First-principles data

Q: What does r²SCAN give for substitutional F on the C site in 4H-SiC in No. 186 (4H polytype, hexagonal (h) C site, neutral, 1 unpaired electron, F relaxed off the site) (remark: rough, as a distortion around the defect is nearly unstable)?
A: The stretching force constant between F and Si (the nearest Si among the neighbors of F and of its starting site) is 15.6 eV/Å², the stretching force constant between F and Si (the 2nd nearest Si among the neighbors of F and of its starting site) is -1.4 eV/Å² and the stretching force constant between F and Si (the 3rd to 4th nearest Si among the neighbors of F and of its starting site) is 1.6 eV/Å².